First-principles data

Q: What does DFT-LDA give for neutral interstitial Te (Te_i) in Pb6S2SeTe3 (C2) (36-atom simulation cell, with respect to the elemental phases) (remark: doubtful: it includes the strain energy of another functional's geometry)?
A: The energy of formation is 1.0 eV.

Q: What does r2SCAN meta-GGA give for neutral Zn on the Mg site (Zn_Mg) in Sr-Mg-Zn compound SrMg2Zn9 (C2/m) (36-atom simulation cell, with respect to the elemental phases)?
A: The energy of formation is 0.8 eV.